Calculated properties

[GGA-PBEsol] hexagonal WVS2Te2 [P-6m2, hexagonal]: density of states within about 0.4 eV of the Fermi energy = 0.591 states/eV per atom, spin polarization around the Fermi energy = -18.02 %, highest spin magnetic moment among all atomic sites = 0.686 Bohr magnetons
[GGA-PBEsol] SrI2-type europium(II) iodide, neutral Eu vacancy, 24-atom cell: total spin magnetic moment of the cell = 47 Bohr magnetons, highest spin magnetic moment among all atomic sites = 6.782 Bohr magnetons